## amorphous HfO2 with 6.7 OH per nm², H2O adsorbed on a full inhibitor layer of butanoic acid (bound by nPrCOOH + OH* → C4H7O2* + H2O; 5.0 per nm²), 1.19 nm² cell
ωB97M-V//r2SCAN+rVV10 results
remark: r2SCAN+rVV10 missed its lab check on layers' densities and losses; one patch of a glass that a learned potential made
energy change on adsorption of the intact molecule (negative if bound): -0.86 eV

## bare (100) face of TiN, H2 adsorbed on a full inhibitor layer of pivalic acid (bound by tBuCOOH → C5H9O2* + ½ H2; 3.9 per nm²), 1.78 nm² supercell
RPBE//r2SCAN+rVV10 results
remark: r2SCAN+rVV10 missed its lab check on layers' densities and losses; the reference surface relaxed to a lower form
energy change on adsorption of the intact molecule (negative if bound): 0.21 eV

## clean W(110), H2 adsorbed on a full inhibitor layer of 1-hexyne (bound by BuCCH → C6H9* + ½ H2; 5.4 per nm²), 1.48 nm² supercell
RPBE//r2SCAN+rVV10 results
remark: r2SCAN+rVV10 missed its lab check on layers' densities and losses
energy change on adsorption of the intact molecule (negative if bound): 0.31 eV

## amorphous SiO2 with 4.1 OH per nm², Mo(CO)6 adsorbed on a full inhibitor layer of (dimethylamino)dimethyl(octyl)silane (bound by SiMe2(nOct)(NMe2) + H* → SiC10H23* + C2H7N; 2.8 per nm²), less one molecule per cell,, 1.45 nm² cell
rev-vdW-DF2//r2SCAN+rVV10 results
remark: not checked against measurements; a better pose may have been missed; one patch of a glass that a learned potential made; the reference layer relaxed to a lower form; the slab has a lower form
energy change on adsorption of the intact molecule (negative if bound): -0.47 eV